{"compound": "Al₃N₄Sc", "space_group": "Pmn2₁, no. 31", "method": "a fit to the RPA's screening (on r²SCAN's bands)", "screening wavenumber [Å⁻¹]": 1.38}